{"compound": "tetragonal Y2Cu2In", "space_group": "P4/mbm", "method": "r2SCAN meta-GGA", "remark": "doubtful: it includes the strain energy of another functional's geometry", "ΔHf [eV/atom]": -0.5}